Calculated properties

| formula | space group | system | theory | remark | result |
|---|---|---|---|---|---|
| magnesium | P63/mmc, no. 194 | brittle cleavage parallel to the (01-12) crystallographic plane, bulk interplanar distance at the cut d = 0.63 Å | DFT (r2SCAN) | - | broken-bond density 41.9 per nm²; longitudinal elastic constant normal to the plane 70 GPa |
| bismuth oxyselenide | I4/mmm, no. 139 | brittle cleavage parallel to the (001) crystallographic plane, anti-ThCr2Si2-type structure, cut between atomic planes 1.81 Å apart, with Se outermost on one side and Bi on the other | DFT (r2SCAN) | - | broken-bond density 26.4 per nm²; longitudinal elastic constant normal to the plane 127 GPa |
| CuBe | Pm-3m, no. 221 | brittle cleavage parallel to the (211) crystallographic plane, both surfaces Cu–Be terminated, initial interplanar distance 1.09 Å at the cleavage plane | DFT (r2SCAN) | - | broken-bond density 91.5 per nm²; longitudinal elastic constant normal to the plane 309 GPa |
| dimolybdenum carbide | Pbcn, no. 60 | brittle cleavage parallel to the (001) crystallographic plane, ζ-Fe2N-type (a < c < b), cleaved within a layer whose atoms are divided between the two surfaces, C termination on both | DFT (r2SCAN) | this cut was chosen for its relaxed work, and a flat one may break fewer bonds | broken-bond density 21.0 per nm² |
| beryllium oxide | P63mc, no. 186 | brittle cleavage parallel to the (0001) crystallographic plane, wurtzite, cleaved between planes 1.65 Å apart, Be-terminated on one face and O-terminated on the other | DFT (r2SCAN) | - | broken-bond density 15.9 per nm²; longitudinal elastic constant normal to the plane 491 GPa |
| ceria | Fm-3m, no. 225 | brittle cleavage parallel to the (311) crystallographic plane, fluorite structure, cleaved between atomic layers 0.82 Å apart, both surfaces O-terminated | DFT (r2SCAN) | - | broken-bond density 44.8 per nm²; longitudinal elastic constant normal to the plane 315 GPa |
| molybdenum | Im-3m, no. 229 | brittle cleavage parallel to the (210) crystallographic plane, bulk interplanar distance at the cut d = 0.70 Å | DFT (r2SCAN) | - | broken-bond density 63.0 per nm²; longitudinal elastic constant normal to the plane 448 GPa |